Simulation summary

formula & space group & system & functional & result \\
\hline
Cs4Hg3ZnGa4Te12 & C2/c & temperature: 300 & Boltzmann equation in r2SCAN+rVV10 & mean lattice thermal conductivity at 300 K by the Boltzmann equation in r2SCAN 0.34 W/(m K); lattice thermal conductivity in its worst direction at 300 K by the Boltzmann equation in r2SCAN 0.22 W/(m K); ratio of the best direction's lattice thermal conductivity to the worst's at 300 K by the Boltzmann equation in r2SCAN 1.99; mean width of the phonons, as a share of their frequency, in r2SCAN with dispersion forces at 300 K 4.2 %; share of the lattice thermal conductivity that is tunnelling between modes in r2SCAN with dispersion forces at 300 K 38 % \\
Sn2GeTe3 & P3m1 & temperature: 300 & Boltzmann equation in r2SCAN & mean lattice thermal conductivity at 300 K by the Boltzmann equation in r2SCAN 1.13 W/(m K); lattice thermal conductivity in its worst direction at 300 K by the Boltzmann equation in r2SCAN 0.80 W/(m K); ratio of the best direction's lattice thermal conductivity to the worst's at 300 K by the Boltzmann equation in r2SCAN 1.63; mean width of the phonons, as a share of their frequency, at 300 K by the Boltzmann equation in r2SCAN 3.98 %; share of the lattice thermal conductivity that is tunnelling between modes at 300 K by the Boltzmann equation in r2SCAN 16.34 % \\
Ag$_3$AlBe$_8$Ga$_2$O$_{14}$ & P-3m1 & temperature: 300 & Boltzmann equation in r2SCAN & mean lattice thermal conductivity at 300 K by the Boltzmann equation in r2SCAN 38.63 W/(m K); mean width of the phonons, as a share of their frequency, in r2SCAN at 300 K 0.7 %; share of the lattice thermal conductivity that is tunnelling between modes at 300 K by the Boltzmann equation in r2SCAN 1.57 % \\
MgBeSe2 & P-4m2 & temperature: 300, grain: 20 & Boltzmann equation in r2SCAN+rVV10 & mean lattice thermal conductivity at 300 K by the Boltzmann equation in r2SCAN 25.28 W/(m K); lattice thermal conductivity in its worst direction at 300 K by the Boltzmann equation in r2SCAN 20.52 W/(m K); ratio of the best direction's lattice thermal conductivity to the worst's at 300 K by the Boltzmann equation in r2SCAN 1.35; mean width of the phonons, as a share of their frequency, at 300 K by the Boltzmann equation in r2SCAN 0.70 %; share of the lattice thermal conductivity that is tunnelling between modes at 300 K by the Boltzmann equation in r2SCAN 0.00 %; mean lattice thermal conductivity in r2SCAN with dispersion forces at 300 K in grains of 20 nm 5.8 W/(m K) \\
KZn2ScO4 & R-3m & temperature: 300 & Boltzmann equation in r2SCAN & mean lattice thermal conductivity at 300 K by the Boltzmann equation in r2SCAN 13.68 W/(m K); lattice thermal conductivity in r2SCAN at 300 K in the worst direction 7.03 W/(m K); ratio of the lattice thermal conductivity in r2SCAN at 300 K in the best direction to that in the worst 2.4; mean width of the phonons, as a share of their frequency, in r2SCAN at 300 K 1.8 %; share of the lattice thermal conductivity that is tunnelling between modes at 300 K by the Boltzmann equation in r2SCAN 1.94 % \\
As$_2$CaGaSi$_5$Zn & P-3m1 & temperature: 300 & Boltzmann equation in r2SCAN & mean lattice thermal conductivity at 300 K by the Boltzmann equation in r2SCAN 12.49 W/(m K); mean width of the phonons, as a share of their frequency, in r2SCAN at 300 K 1.0 %; share of the lattice thermal conductivity that is tunnelling between modes at 300 K by the Boltzmann equation in r2SCAN 5.93 % \\
Cd$_5$Mg$_3$Se$_{16}$ & R-3 & temperature: 300 & Boltzmann equation in r2SCAN+rVV10 & mean lattice thermal conductivity at 300 K by the Boltzmann equation in r2SCAN 1.50 W/(m K); lattice thermal conductivity in its worst direction at 300 K by the Boltzmann equation in r2SCAN 1.48 W/(m K); ratio of the best direction's lattice thermal conductivity to the worst's at 300 K by the Boltzmann equation in r2SCAN 1.03; mean width of the phonons, as a share of their frequency, at 300 K by the Boltzmann equation in r2SCAN 2.98 %; share of the lattice thermal conductivity that is tunnelling between modes at 300 K by the Boltzmann equation in r2SCAN 16.95 % \\
Al$_2$GeMgN$_4$ & Pmn2$_1$ & temperature: 300 & Boltzmann equation in r2SCAN & mean lattice thermal conductivity at 300 K by the Boltzmann equation in r2SCAN 89.14 W/(m K); lattice thermal conductivity in r2SCAN at 300 K in the worst direction 83.4 W/(m K); ratio of the best direction's lattice thermal conductivity to the worst's at 300 K by the Boltzmann equation in r2SCAN 1.12; mean width of the phonons, as a share of their frequency, at 300 K by the Boltzmann equation in r2SCAN 0.30 %; share of the lattice thermal conductivity that is tunnelling between modes at 300 K by the Boltzmann equation in r2SCAN 0.26 % \\